## Co5In [P-62m]
DFT (r2SCAN) results
ΔH$_{f}$: 0.16 eV atom⁻¹

## HfWS$_{2}$Te$_{2}$ [P3m1, No. 156]
BEEF-vdW results
ΔH$_{f}$: -0.65 eV atom⁻¹

## InGaAs$_{2}$ [Pmm2, No. 25]
PET-MAD-S 1.6 (machine-learned potential) results
ΔH$_{f}$: 0.05 eV atom⁻¹

## V$_{2}$Sn [I4/mmm, No. 139], -2% (100) biaxial strain
hybrid DFT (HSE06) results
remark: without LO-TO splitting
maximum zone-center phonon frequency (no LO-TO splitting): 294 cm^-1

## discandium carbide [R-3m, No. 166]
PET-MAD-S 1.6 (machine-learned potential) results
maximum zone-centre phonon frequency ω$_{max}$ of the modelled cell: 540.5 cm^-1

## Cd$_{2}$Sn$_{2}$NAs$_{3}$ [C2, No. 5]
SOGGA results
Voigt–Reuss–Hill shear modulus: 24.15 GPa
E$_{Hill}$: 64.67 GPa
ν (Hill average): 0.339
longitudinal wave velocity of the polycrystalline aggregate: 4.037 km s⁻¹
isotropic aggregate V$_{S}$: 1.991 km s⁻¹
Debye temperature Θ$_{D}$ from the average sound velocity: 231.1 K

## NiCuIn [Amm2, No. 38]
DFT (r2SCAN) results
atomic volume: 16.0 Å³ per atom

## Pb$_{2}$CdSn$_{2}$S$_{5}$ [R-3m, No. 166]
DFT (r2SCAN) results
remark: doubtful
electron band mass: 0.30 m_e